Simulation summary

Formula	System	Functional	Remark	Result
Pd_3 on hydroxylated m-HfO<sub>2</sub>(-111) (2.3 terminal and 2.3 bridging OH groups per nm²)	lowest-energy 2D structure, lying flat	r²SCAN+rVV10	-	minimum Pd-Pd interatomic distance in the cluster 2.54 Å; shortest distance to a surface O atom 2.17 Å; cluster net charge from Bader analysis 0.11 e; μ<sub>spin</sub>(cluster), Hirshfeld 1.8 μB; E<sub>adh</sub> (vs. isolated cluster at its as-adsorbed geometry, positive if bound) 3.57 eV
a 3-atom Pd cluster on bare Si(100), with buckled dimers (p(2×2))	lowest heaped or upright form	r²SCAN+rVV10	may include a change of the surface itself; an atom lies within the surface	minimum Pd-Pd interatomic distance in the cluster 2.67 Å; shortest distance to a surface Si atom 2.36 Å; μ<sub>spin</sub>(cluster), Hirshfeld 0.0 μB; E<sub>adh</sub> (vs. isolated cluster at its as-adsorbed geometry, positive if bound) 9.22 eV
a 6-atom Pd cluster on bare cubic TaN(100), distorted	lowest heaped or upright form	DFT-PBEsol	a soft, vacancy-free slab, unlike the real crystal	minimum Pd-Pd interatomic distance in the cluster 2.61 Å; shortest distance to a surface N atom 2.09 Å; cluster net charge from Bader analysis -1.66 e; μ<sub>spin</sub>(cluster), Hirshfeld 0.0 μB; E<sub>adh</sub> (vs. isolated cluster at its as-adsorbed geometry, positive if bound) 12.52 eV